First-principles data

| compound | symmetry | system | functional | remark | result |
|---|---|---|---|---|---|
| Mg3Ga2S6 | R3 | - | r²SCAN | signs depend on the cell's orientation | r11 (electronic contribution) -1.81 pm/V; r13 (electronic contribution) 0.54 pm/V; r51 (electronic contribution) 0.55 pm/V; r33 (electronic contribution) -0.68 pm/V; r41 (electronic contribution) 0.00 pm/V; r22 (electronic contribution) 0.01 pm/V |
| AlGaMgTe4 | I-4, #82 | 600 K | r2SCAN+rVV10 | - | κL ∥ a (within one 100 nm grain) 1.4 W m⁻¹ K⁻¹; lattice thermal conductivity κL of an individual 100 nm crystallite along the b axis 1.4 W m⁻¹ K⁻¹; intragranular κ_lat along the c axis (grain size 100 nm) 1.9 W m⁻¹ K⁻¹ |
| MoF5 (molybdenum pentafluoride) | Pbcm, #57 | - | r2SCAN+U+rVV10 | - | F_vib including zero-point energy at 50 K 56 meV per atom; F_vib including zero-point energy at 100 K 53 meV per atom; F_vib including zero-point energy at 200 K 37 meV per atom; F_vib including zero-point energy at 298 K 12 meV per atom; F_vib including zero-point energy at 600 K -99 meV per atom; F_vib including zero-point energy at 1000 K -304 meV per atom |
| SnAgF6 | P-1, #2 | 300 K | r²SCAN | - | κL ∥ a (within one 100 nm grain) 2.5 W m⁻¹ K⁻¹; lattice thermal conductivity κL of an individual 100 nm crystallite along the b axis 1.8 W m⁻¹ K⁻¹; intragranular κ_lat along the c axis (grain size 100 nm) 2.9 W m⁻¹ K⁻¹ |
| BaCu2As2O8 | P21/c, #14 | - | r²SCAN | - | first moment of the normalized barium partial phonon density of states 89 cm⁻¹; first moment of the normalized copper partial phonon density of states 194 cm⁻¹; first moment of the normalized arsenic partial phonon density of states 324 cm⁻¹; first moment of the normalized oxygen partial phonon density of states 453 cm⁻¹ |
| CaAgSb | P63mc | - | r2SCAN+rVV10 and r2SCAN | - | maximum TSM electromechanical coupling k² 2.8 %; largest effective e31 of a substrate-clamped film 0.48 C/m²; maximum harvesting FOM (e31,f)²/(ε_0ε_r) 1.1 GPa |
| pseudo-hollandite Cr5TlS8 | - | - | r²SCAN | - | formation enthalpy -1.0 eV atom⁻¹ |
| W2CuYO8 | P2/c, #13 | - | r²SCAN | - | electron Fröhlich coupling constant 4.31; electron-polaron binding energy Eb 190 meV; valence-band Fröhlich constant 3.86; hole-polaron binding energy Eb 167 meV; polaron-renormalized hole effective mass 6.9 m_e; mean longitudinal optical phonon energy 41 meV |